Formula; Space group; Case; Theory; Remark; ΔEf [eV/atom]
Cu4Zn2SiGeSe8; Amm2; -; PBEsol; -; -0.36
Ca4MgS5; Immm; -; SCAN; doubtful: it includes the strain energy of another functional's geometry; -2.28
Hf3ZrAl2; P-3m1; -; PBEsol; -; -0.30
TiAg2; P6/mmm; -; optB86b-vdW; doubtful: it includes the strain energy of another functional's geometry; 0.06
W3Mo3Cr2N8; P3m1; -; HSE06; -; -0.20
InGa4Sb5; I-4; -; PBEsol; -; -0.11
ScAgHfSe4; Imma; -; PET-MAD-S 1.6 (machine-learned potential); -; -1.39
LiScPdGe; F-43m; -; HSE06; -; -0.88
Ga2Si2O7; C2/m; -; r2SCAN; -; -2.57
Sr2Pt2AlGa3Si2; C2; -; r2SCAN; -; -0.76
Hf5N4; R-3m; -; TM; doubtful: it includes the strain energy of another functional's geometry; -1.67
Zr2WTiTe8; C2/m; -; r2SCAN+rVV10; doubtful: it includes the strain energy of another functional's geometry; -0.66
Cd2P3I; C2/c; -; PBEsol; -; -0.29
YTi2Rh3; P4/mmm; -; MS-PBEl; doubtful: it includes the strain energy of another functional's geometry; -0.82
Ru3Ni2Al5; P2/m; -; LDA; doubtful: it includes the strain energy of another functional's geometry; -0.71
Sc2CuAg3Al6; P-6m2; -; OFR2; doubtful: it includes the strain energy of another functional's geometry; -0.25
W2Mo3S10; Cm; 2D slab, 1-layer; r2SCAN+rVV10; -; -0.97
BaCa; P4/nmm; -; WC; doubtful: it includes the strain energy of another functional's geometry; 0.03
Ca2AlF8; C2/m; -; r2SCAN+D3(BJ)-ATM; -; -3.67
Mg3V2O8; R-3m; -; r2SCAN; -; -2.82
Cu2SnCl6; R-3; -; rVV10; -; -0.89
Ru3Rh2Co5; P3m1; -; MACE-MPA-0 (machine-learned potential); -; 0.11
Ag3Ga2AlSe6; I-4; -; r2SCAN; -; -0.61
RbAgInCl6; C2; -; HSE06; doubtful: it includes the strain energy of another functional's geometry; -1.12
Co2CuSn4; R-3m; -; HSE06; doubtful: it includes the strain energy of another functional's geometry; 0.14
TiSe2; Fd-3m; -; PET-MAD-S 1.6+D3(BJ) (machine-learned potential); -; -1.30
AlNbO4; C2/c; -; SevenNet-0 (machine-learned potential); -; -2.70
LiAlSnSe4; Imma; -; r2SCAN; -; -0.87
GdCu; Pm-3m; -; PBEsol; -; -0.18
Ta4NbGe; Amm2; -; r2SCAN; -; -0.13
TaNbCrFe; P4mm; -; r2SCAN; -; 0.05
HgGeSb2; I-42d; -; MACE-MPA-0 (machine-learned potential); -; 0.12